Computed values

According to r2SCAN+rVV10, YCrNbO7 (R-3) has a net magnetic moment μ of 0.00 μB/atom.